compound	symmetry	case	theory	remark	result	measured
ZrGeSiO6	P2	-	PBE	doubtful	hole mass (harmonic mean over directions) 2.622 m_e	-
Co2K4O5Rb2	P4_2/mnm	-	PBE+U	-	formation energy -1.4 eV/atom	-
BiSbSe3	Immm	-	PBEsol+D3(BJ)	doubtful: it includes the strain energy of another functional's geometry	formation energy -0.1 eV/atom	-
manganese disulfide	Pnnm	uniaxially strained by -1.5% along [100]	PBEsol	-	density of states within about 0.2 eV of the Fermi level 0.283 states/eV per atom; largest spin moment on one atom 1.062 μB; energy relative to the unstrained cell 2.477 meV/atom; uniaxial stress, positive in tension -3.865 GPa	unstrained MnS2 (pyrite, Pa-3): ordered moment = 5 μB (for Mn)
AlInN2	P3m1	-	PBE	-	density 5.314 g/cm³; mean distance to the nearest neighbour 1.986 Å; lattice constant a 3.344 Å; lattice constant c 21.92 Å; mean distance from the Al site to its 4 nearest neighbours 1.976 Å	-
Cs4ZnCl6	Im-3m	-3% uniaxial strain along [001]	HSE06@PBE	-	computed smallest direct gap 5.349 eV	-
Ge2SiSn	P3m1	-1% isotropic strain within the (0001) plane	PET-MAD-S 1.6 (machine-learned potential)	-	volume 25 Å³/atom	-
pyrite-type ruthenium(IV) oxide	-	at a pressure of 6 GPa	HSEsol	-	computed band gap 0.0 eV	RuO2 (phase not stated) at ambient pressure: band gap = 0 eV (metallic, no gap)
HgS2Zn	P2	-	PBEsol	-	computed band gap 0.3 eV	-
bismuth oxyselenide	I4/mmm	uniaxially strained by -2.4% along [001]	PBE+D3(BJ)	without LO-TO splitting	highest zone-center phonon 433 cm-1	-
SnSi2CGe2	P3m1	+1% biaxial strain in the (0001) plane	PET-MAD-S 1.6+D3(BJ) (machine-learned potential)	-	energy relative to the unstrained cell 2.429 meV/atom; mean in-plane stress, positive in tension 1.992 GPa	-
IInTe	-	sheet, uniaxial strain of +3% parallel to the shortest primitive vector	PBE	-	electron affinity 4.4 eV	-
SSeZr	-	sheet	LDA	-	electron affinity 5.5 eV	-
Al6As5Sb	P3m1	+1% biaxial strain in the (0001) plane	GLLB-SC	-	hole mass (harmonic mean over directions) 0.311 m_e	-
Cl2INa3	P-3m1	+2.4% isotropic strain within the (0001) plane	PET-MAD-S 1.6 (machine-learned potential)	-	lowest optical phonon at the zone centre (negative if imaginary) 64.20 cm⁻¹	-
C2HgTi2	P4mm	+1.5% strain along the [110] axis, no transverse cell relaxation	r2SCAN	-	density of states within about 0.2 eV of the Fermi level 0.278 states/eV per atom	-
CdMg2O4Zn	P4mm	-	HSE06	-	computed smallest direct gap 3.775 eV	-
MgO4Zn3	I-42m	+1.5% biaxial strain parallel to (100), zero out-of-plane strain	PBE	-	energy relative to the unstrained cell 4.098 meV/atom; mean in-plane stress, positive in tension 3.721 GPa	-
CsCl-type RuSi	Pm-3m	-	PBEsol	without LO-TO splitting	highest zone-center phonon 242 cm-1	-
PdSSe	P2_1/c	uniaxially strained by +1% along [001]	rVV10	-	volume 21 Å³/atom	-
MoTe4W	P-6m2	-0.5% isotropic strain within the (0001) plane	HSE06@PBE	-	computed smallest direct gap 1.511 eV	-
Mo2S3Te	P3m1	-4.5% isotropic strain within the (0001) plane	LDA	-	computed smallest direct gap 0.930 eV	-
MoNbSSe3	P3m1	-	GFN1-xTB (tight binding)	without LO-TO splitting	highest zone-center phonon 350 cm-1	-
Sc2Ge2Te5	P-3m1	-	rev-vdW-DF2	doubtful	hole mass (harmonic mean over directions) 0.720 m_e	-
CdMg3O4	Pm-3m	-2% isotropic strain within the (001) plane	PET-OMAD-S (machine-learned potential)	-	volume 10 Å³/atom	-
Mo2N6WZr3	P3m1	-	PBEsol	-	density of states within about 0.4 eV of the Fermi level 0.444 states/eV per atom	-
beta-SnSe	Cmcm	-	rev-vdW-DF2	-	lowest optical phonon at the zone centre (negative if imaginary) -44.79 cm⁻¹	-
AsCa2Cl	P3m1	-	HSE06@PBE	-	computed smallest direct gap 2.381 eV	-
nickel phosphorus triselenide	R3	-1.5% isotropic strain within the (0001) plane	rev-vdW-DF2	-	magnetic moment 0.0 μB/atom	-
Ge5Si6Sn	P3m1	-	MS2	doubtful: it includes the strain energy of another functional's geometry	formation energy 0.1 eV/atom	-
MoS4Ti	P-6m2	-	LDA	doubtful	density of states within about 0.2 eV of the Fermi level 0.225 states/eV per atom	-
strontium hafnate	P4mm	-	HSE06	-	computed band gap 5.3 eV	SrHfO3 (cubic perovskite, Pm-3m): band gap = 6.1 eV